Calculated properties

Calculations on gaseous TiF2(NH3)⁺ (doublet, cation of: amminedifluorotitanium) with ωB97X-D3(BJ) yield a Ti-F distance (center to ligand) of 1.744 Å, a Ti-N distance of 2.166 Å, a F-Ti-F angle of 134 degrees and a F-Ti-N angle of 104 degrees.